First-principles data

1. 2H-AlN, technetium replacing aluminum (TcAl), charge +1, spin 1/2, about Cs symmetry, nucleus: N with 3 Al at 1.90 to 1.92 Å and 1 Tc at 1.96 Å, 1.96 Å from the atom with the most spin, mean of 2 alike: hybrid DFT (HSE06) ¹⁴N isotropic hyperfine coupling constant -1.84 MHz, axial part b of the ¹⁴N hyperfine interaction (A∥ = a_iso + 2b) 1.89 MHz, ¹⁴N nuclear quadrupole coupling constant -1.32 MHz, η 0.85, Voronoi spin population of the atom 0.021 electrons, site-projected net spin of s character (PAW sphere) -0.001 electrons
2. wurtzite GaN (space group No. 186), calcium–calcium complex (CaGa–CaGa), charge -1, spin 1/2, about Cs symmetry, nucleus: N with 2 Ga at 1.91 Å and 2 Ca at 2.24 to 2.29 Å, with the most spin: PBEsol on HSE06 geometries ¹⁴N isotropic hyperfine coupling constant 12.9 MHz, axial part b of the ¹⁴N hyperfine interaction (A∥ = a_iso + 2b) 24.7 MHz, ¹⁴N nuclear quadrupole coupling constant 2.80 MHz, Voronoi spin population of the atom 0.547 electrons
3. BN (space group F-43m), C on N's site next to Si on B's site, charge +1, spin 1/2, about C3v symmetry, nucleus: N with 4 B at 1.56 Å, 4.24 Å from the atom with the most spin, mean of 3 alike: DD-PBE0 on HSE06 geometries (remark: probably depends on the cell's size) ¹⁴N isotropic hyperfine coupling constant 0.71 MHz, axial part b of the ¹⁴N hyperfine interaction (A∥ = a_iso + 2b) 1.03 MHz, ¹⁴N nuclear quadrupole coupling constant 0.18 MHz, Voronoi spin population of the atom 0.015 electrons
4. β-Si3N4 (space group No. 176), carbon–magnesium complex (CSi–MgSi), charge -1, spin 1/2, about C1 symmetry, nucleus: N with 2 Si at 1.68 Å and 1 Mg at 1.97 Å, 2.59 Å from the atom with the most spin: r²SCAN on HSE06 geometries (remark: in a test radical the isotropic part was over 25% off the all-electron value) ¹⁴N isotropic hyperfine coupling constant 28.7 MHz, axial part b of the ¹⁴N hyperfine interaction (A∥ = a_iso + 2b) 13.5 MHz